Calculated properties

At the MS2 level, a neutral N interstitial in SrCu2As2 in I4/mmm (25-atom cell, from the pure elements) (remark: doubtful: it includes the strain energy of another functional's geometry) shows an E_f of 2.5 eV.

At the DFT-PBEsol level, YPdAl in P31m shows a density of states within about 0.4 eV of the Fermi energy of 0.666 states/eV per atom.

At the PET-OMat-S (machine-learned potential) level, Al substituting for Sn in SnSi2Ge3 in P3m1 (1 in 4) shows a ΔE_sub of 0.0 eV.

At the DFT-PBEsol level, the neutral Si vacancy in ordered Si0.5Ge0.5O2 in Pnc2 (24-atom cell) shows a total spin magnetic moment of the cell of 4 Bohr magnetons and a max. atomic spin moment m_s of 0.417 Bohr magnetons.

According to SCAN, a (110)-oriented surface of ordered Hf0.5Zr0.5C in P4/mmm (9.4 Å film) has a work function Φ of 4.1 eV.

According to PET-OMAD-S (machine-learned potential), the (10-10) surface of wurtzite GaSb in P63mc (7.5 Å film) has a surface energy of 0.4 J/m2.

At the DFT-PBEsol level, a (11-20)-oriented surface of TaVN2 in P-6m2 (8.6 Å film) shows a density of states within about 0.2 eV of the Fermi energy of 0.642 states/eV per atom.

According to DFT-PBEsol, the (001) surface of rock-salt YAs in Fm-3m (5.8 Å film) has a surface energy of 0.8 J/m2.